## ZnEt2 adsorbed on hydroxylated bixbyite In2O3(111), with 3.4 bridging OH per nm², coverage 0.56 per nm², intact
rev-vdW-DF2//r2SCAN+rVV10 results
remark: not checked against measurements; at best metastable, as a reacted form is lower in r2SCAN+rVV10; a bond of the surface opens
E<sub>ads</sub> (negative for stable adsorption): -0.64 eV

## CO<sub>2</sub> on β-Si<sub>3</sub>N<sub>4</sub>(0001) with 6.0 F and 6.0 NH per nm², molecular adsorbate, areal density 0.67 nm⁻²
r2SCAN+rVV10 results
remark: not checked against measurements
E<sub>ads</sub> (negative for stable adsorption): -0.27 eV

## acetic acid adsorbed on 4H-SiC(0001), with one OH on each top Si atom, coverage 1.02 per nm², intact
RPBE-D3//r2SCAN+rVV10 results
remark: not checked against measurements; an idealized termination
E<sub>ads</sub> (negative for stable adsorption): -0.49 eV

## NO adsorbed on bare Cu(111), coverage 1.14 per nm², intact
vdW-DF2 results
remark: the same calculation in r2SCAN+rVV10 missed its lab check
E<sub>ads</sub> (negative for stable adsorption): -0.75 eV

## 1,3-dimethylimidazol-2-ylidene adsorbed on Si(100)-(2×1), with one Cl on each dimer atom, coverage 0.85 per nm², intact
r2SCAN+rVV10 results
remark: not checked against measurements; a bond of the surface opens
E<sub>ads</sub> (negative for stable adsorption): -1.05 eV

## CF/α-Al<sub>2</sub>O<sub>3</sub>(0001) adsorption system, bare surface, molecular adsorbate, areal density 0.73 nm⁻²
r2SCAN+rVV10 in VASP results
remark: not checked against measurements; at best metastable, as a reacted form is lower in r2SCAN+rVV10
E<sub>ads</sub> (negative for stable adsorption): -1.76 eV

## Al(CH3)2Cl adsorbed on Al-terminated θ-CuAl2(001) precovered with 15.7 Al per nm², slab cell with a surface area of 1.46 nm²
r2SCAN+rVV10//rev-vdW-DF2 results
remark: the same calculation in rev-vdW-DF2 missed its lab check on clean surfaces
adsorption energy (negative values indicate binding): -1.35 eV
ΔΔE_ads vs. clean surface (positive = weaker binding): 0.10 eV

## SiF4 adsorbed on TiN(111), with a full layer of O in the places of the next N, and H on one O in three, coverage 1.08 per nm², intact
rev-vdW-DF2 results
remark: not checked against measurements; an idealized termination
E<sub>ads</sub> (negative for stable adsorption): -0.44 eV

## Ni(CO)<sub>4</sub>(ads) on (Al,Ni)-terminated NiAl(110) with C<sub>2</sub>H<sub>5</sub>(ads) already present at 4.3 nm⁻², slab cell with a surface area of 0.94 nm²
RPBE//rev-vdW-DF2 results
remark: the same calculation in rev-vdW-DF2 missed its lab check on clean surfaces
adsorption energy (negative values indicate binding): 0.67 eV

## adsorbed SiH<sub>4</sub> on a bare monoclinic ZrO<sub>2</sub> (-111) surface, molecular adsorbate, areal density 0.75 nm⁻²
rev-vdW-DF2//r2SCAN+rVV10 results
remark: not checked against measurements; at best metastable, as a reacted form is lower in r2SCAN+rVV10
E<sub>ads</sub> (negative for stable adsorption): -0.44 eV

## AlH<sub>2</sub>F* on W(110)
r2SCAN+rVV10//rev-vdW-DF2 results
remark: the same calculation in rev-vdW-DF2 missed its lab check; some starts fell apart, so it may be short-lived
adsorption energy (negative values indicate binding): -3.80 eV
formation energy with Al(s), HF(g) and H<sub>2</sub>(g) as reference states: -4.12 eV

## MoCl<sub>4</sub>* on Si-terminated t-MoSi<sub>2</sub>(112)
rev-vdW-DF2 results
remark: this method missed its lab check
adsorption energy (negative values indicate binding): -2.70 eV
formation energy with Mo(s), HCl(g) and H<sub>2</sub>(g) as reference states: -3.17 eV